Calculated properties

At the LDA level, 1T-titanium(IV) selenide shows a DOS near E_F (about ±0.2 eV) of 0.329 states/eV per atom and an average v_F of 4.253 10⁵ m/s.

According to MS2, the (111) facet of purple plague (gold dialuminide) [Fm3̄m] (10.4 Å thick film) has a DOS near E_F (about ±0.2 eV) of 0.499 states/eV per atom.

At the GGA-PBE level, Nb (columbium) [Im3̄m] shows a DOS near E_F (about ±0.2 eV) of 1.473 states/eV per atom and an average v_F of 5.753 10⁵ m/s.

According to LDA, the (100) TiPtSi₂ surface [Pmn2₁] (7.1 Å thick film) has a DOS near E_F (about ±0.2 eV) of 0.638 states/eV per atom.

According to GGA-PBE, the (101̄0) VMoN₂ surface [P3̄m1] (7.3 Å thick film) has a DOS near E_F (about ±0.2 eV) of 0.659 states/eV per atom.

According to PBE+D3(BJ), HfSbCl [P3m1] has a DOS near E_F (about ±0.2 eV) of 0.550 states/eV per atom.

According to r²SCAN, TiFeB₂ [Pmn2₁] (remark: not the ground state) has a DOS near E_F (about ±0.2 eV) of 0.343 states/eV per atom, a spin polarisation of the electronic states near the Fermi level of 20.85 % and a max. atomic spin moment m_s of 2.093 μ_B.

At the GGA-PBEsol level, a 2D sheet of NbSSe [P3̄m1] (thickness 1 layer) shows a DOS near E_F (about ±0.2 eV) of 0.899 states/eV per atom.

At the LDA level, the (010) marcasite-type chromium diantimonide surface (13.5 Å thick film) shows a DOS near E_F (about ±0.2 eV) of 0.814 states/eV per atom, a spin polarisation of the electronic states near the Fermi level of 6.19 % and a max. atomic spin moment m_s of 3.352 μ_B.

At the GGA-PBE level, the (001) face-centered cubic platinum surface (13.7 Å thick film) shows a DOS near E_F (about ±0.2 eV) of 1.873 states/eV per atom.

At the r²SCAN level, Sc4COCl4 [P2/m] shows a DOS near E_F (about ±0.2 eV) of 0.303 states/eV per atom.

At the LDA level, a (0001) film of Cu3Sn (about 9 Å thick, with Ga for the outermost Sn) (remark: doubtful) shows a DOS near E_F (about ±0.2 eV) of 0.447 states/eV per atom.